Calculated properties

Within r2SCAN meta-GGA, K₂V₂O₅ (space group Pbam) is found to have a bulk modulus K of 39 GPa.
MnIr₂ (space group Cm) was studied in r2SCAN meta-GGA, where its bulk modulus K equals 252 GPa.